Calculated properties

compound  space group  system  functional  remark  result  measured
SrCdGeS$_{4}$  No. 40  -  r2SCAN+rVV10  -  magnetic moment 0.00 μB/atom  -
Ca$_{7}$GeRu$_{16}$O$_{48}$  No. 157  (11-20)-oriented surface  r²SCAN  may be polar  surface energy per unit area 1.26 J/m²  -
LaAu2AlGe  P4/nmm  -  r²SCAN  -  E$_{f}$ -0.79 eV per atom  -
In$_{4}$Sb$_{3}$As  No. 215  Ge at the Sb position  a hydrogen-like model (on r2SCAN+rVV10's band mass)  a hydrogen-like estimate  acceptor ionization energy 0.02 eV; min(E$_{T}$ − E$_{V}$, E$_{C}$ − E$_{T}$) for the deepest defect level 0.02 eV  -
Bi$_{24}$Ga$_{7}$AsO$_{48}$  No. 8  -  r2SCANh  -  calculated bandgap 3.22 eV  -
Ti$_{7}$Sn$_{4}$  No. 6  -  r²SCAN  -  maximum on-site magnetic moment 1.18 μ_B; saturation magnetic polarisation J$_{s}$ 0.14 T; absolute spin polarisation at the Fermi level 0.00 %; E(lowest non-FM order) − E(FM) 18 meV per magnetic atom  -
K2Ag2GeSe4  Fddd  -  r²SCAN  -  electronic dielectric permittivity ε$_{el}$ (r2SCAN meta-GGA) 5.62  -
MgMo$_{2}$O$_{7}$  No. 14  interstitial Fe atom  r²SCAN  -  interstitial iron binding energy -1.67 eV; partial atomic volume of a single added Fe atom 5.2 Å3; net spin moment change of the simulation cell after inserting one iron atom 2 μ_B  -
CuAsTe  No. 62  (010)-oriented surface  r²SCAN  -  surface energy per unit area 0.39 J/m²  -
Rh$_{4}$Zn$_{3}$Sb  No. 139  (112)-oriented surface, sites: 1  RPA, on RPBE's structures  -  E$_{ads}$(O) from the RPA 0.68 eV; adsorption energy of CO in the random phase approximation -1.63 eV; E$_{ads}$(O) − E$_{ads}$(CO) (RPA) 2.31 eV  -
Mg$_{4}$Mo$_{2}$O$_{9}$  No. 165  -  r²SCAN  without LO-TO splitting  ω$_{max}$(Γ) 778 1/cm  -
ScHf$_{2}$Sb  No. 82  (101)-oriented surface  r²SCAN  -  surface energy per unit area 1.55 J/m²  -
AgIn$_{5}$Te$_{8}$  No. 111  -  r2SCAN+rVV10  -  compression modulus 29 GPa  -
ThSiS  No. 139  no spin  r²SCAN  -  mass density 7.37 g/cm³; cohesive energy (E$_{coh}$) 6.02 eV per atom; Fermi-level density of states 0.157 per eV per atom  ThSiS (tetragonal, P4/nmm): density 7.42 g/cm³ (powder, calculated from X-ray cell)
NbGe  No. 198  -  r²SCAN  -  mass density 8.11 g/cm³; E$_{compound}$ − E$_{competing}$ phases 69 meV per atom; cohesive energy (E$_{coh}$) 5.53 eV per atom; Fermi-level density of states 0.38 per eV per atom  -
Li$_{4}$Fe$_{3}$Ti$_{3}$Nb$_{2}$O$_{16}$  No. 1  -  r²SCAN  -  compression modulus 124 GPa  -
Zn3MoN4  Pmn21  -  QSGW  -  QSGW direct band gap 4.10 eV  -
Mn2Pd7Sn3  I4/mmm  -  r²SCAN  -  mass density 10.30 g/cm³; E$_{compound}$ − E$_{competing}$ phases 18 meV per atom; cohesive energy (E$_{coh}$) 4.24 eV per atom; Fermi-level density of states 0.38 per eV per atom  -
Y$_{2}$Zr$_{3}$Ge$_{4}$  No. 62  (100)-oriented surface  r2SCAN+rVV10  -  surface energy per unit area 1.72 J/m²  -
ZrSn$_{2}$O$_{6}$  No. 136  -  r²SCAN  -  compression modulus 209 GPa  -
beta-Ta  P42/mnm  (201) surface  PBEsol  -  E$_{vac}$ − E$_{F}$ 4.04 eV  Ta (bcc, Im-3m): work function 4.15 eV (polycrystal)
CdSb$_{2}$  No. 164  -  r2SCAN+rVV10  -  magnetic moment 0.00 μB/atom  -
CuZn$_{3}$InS$_{5}$  No. 20  -  r²SCAN  -  electronic dielectric permittivity ε$_{el}$ (r2SCAN meta-GGA) 6.30  -
Gd$_{3}$AlO  No. 221  -  r²SCAN  -  average volume per atom 21.9 Å³/atom  -